First-principles data

Task: estimate the DFT-PBEsol result for Ga2MnLa [#123] ((001) plane strained biaxially by -2.4%).
Answer: average volume per atom 18.5 Å3/atom

Q: What does DFT-PBEsol give for VAlC2 [#156] ((0001) plane strained biaxially by +1%)?
A: The average volume per atom is 10.6 Å3/atom.